4H-SiC in P6<sub>3</sub>mc, vacancy–aluminum defect pair (V<sub>C</sub>–Al<sub>Si</sub>), on the hexagonal site of C and the quasi-cubic site of Si, magnetic moment 0 μB at charge +1 and 1 μB at charge 0, metastable configuration at charge +1
functional: DFT-r2SCAN
remark: from an extrapolated curve; such barriers missed their lab check, and real ones can be far lower
classical e⁻ capture barrier (CCD curve crossing, q<sub>initial</sub> = +1): 0.46 eV

alpha-Al<sub>2</sub>O<sub>3</sub> in R-3c, tin incorporated on the aluminum sublattice (Sn<sub>Al</sub>), net magnetization 1 μB (q = 0), 0 μB (q = -1)
functional: HISS
remark: one charge is never the lowest (negative U); such barriers missed their lab check, and real ones can be far lower
classical e⁻ capture barrier (CCD curve crossing, q<sub>initial</sub> = 0): 0.24 eV
Marcus-theory energy barrier to electron capture, initial charge 0: 0.25 eV

HfZrO<sub>4</sub> in Pc, hydrogen–carbon defect pair (H<sub>i</sub>–C<sub>O</sub>), at an O site coordinated by 2 Hf and 1 Zr (mean distance 2.11 Å), magnetic moment 1 μB in charge state 0 and 0 μB in charge state -1, metastable configuration in charge state -1
functional: DD-r2SCAN
remark: one charge is never the lowest (negative U); such barriers missed their lab check, and real ones can be far lower
classical e⁻ capture barrier (CCD curve crossing, q<sub>initial</sub> = 0): 1.12 eV
Marcus-theory energy barrier to electron capture, initial charge 0: 0.81 eV

HfO2 in Pca21, Sc on Hf's site, net spin 1 μB at charge 0 and 0 μB at charge -1
functional: HISS
remark: the same atoms are lower as another defect; such barriers missed their lab check, and real ones can be far lower
classical hole-capture energy barrier from the crossing of the configuration-coordinate curves, initial charge -1: 0.00 eV
Marcus barrier for hole capture in charge state -1: 0.00 eV

wurtzite GaN in P6<sub>3</sub>mc, fluorine–iron defect pair (F<sub>i</sub>–Fe<sub>Ga</sub>), net magnetization 4 μB (q = 0), 5 μB (q = -1)
functional: HISS
remark: the same atoms are lower as another defect; from an extrapolated curve; such barriers missed their lab check, and real ones can be far lower
classical hole-capture energy barrier from the crossing of the configuration-coordinate curves, initial charge -1: 0.05 eV

bixbyite In2O3 in Ia-3, Mg on In's site next to a vacancy of O, on the In site with 6 O neighbours at a mean 2.19 Å, net spin 1 μB at charge +2 and 0 μB at charge +1, in a metastable form at charge +1
functional: DFT-HSE06
remark: such barriers missed their lab check, and real ones can be far lower
classical e⁻ capture barrier (CCD curve crossing, q<sub>initial</sub> = +2): 0.14 eV

anatase TiO<sub>2</sub>, nickel incorporated on the titanium sublattice (Ni<sub>Ti</sub>), net magnetization 1 μB (q = -1), 2 μB (q = -2)
functional: DFT-HSE06
remark: a lower electronic state was found; such barriers missed their lab check, and real ones can be far lower
classical e⁻ capture barrier (CCD curve crossing, q<sub>initial</sub> = -1): 0.20 eV
Marcus-theory energy barrier to electron capture, initial charge -1: 0.16 eV

α-quartz GeO<sub>2</sub>, missing oxygen atom (V<sub>O</sub>), total spin moment of 1 μB in the +1 charge state and 0 μB in the 0 charge state, with a metastable structure in the +1 charge state
functional: DFT-r2SCAN
remark: one charge is never the lowest (negative U); such barriers missed their lab check, and real ones can be far lower
classical e⁻ capture barrier (CCD curve crossing, q<sub>initial</sub> = +1): 0.65 eV

diamond cubic Si in Fd-3m, Ga on Si's site next to Sn on Si's site, net spin 0 μB at charge +1 and 1 μB at charge 0
functional: DFT-HSE06
remark: one charge would lose its carrier to a band; from an extrapolated curve; such barriers missed their lab check, and real ones can be far lower
classical e⁻ capture barrier (CCD curve crossing, q<sub>initial</sub> = +1): 2.45 eV

β-Ga2O3 in C2/m, S on O's site, on the O site with 3 Ga neighbours at a mean 1.91 Å, net spin 1 μB at charge +3 and 0 μB at charge +2
functional: DD-r2SCAN
remark: one charge is never the lowest (negative U); such barriers missed their lab check, and real ones can be far lower
classical e⁻ capture barrier (CCD curve crossing, q<sub>initial</sub> = +3): 1.83 eV
Marcus-theory energy barrier to electron capture, initial charge +3: 1.96 eV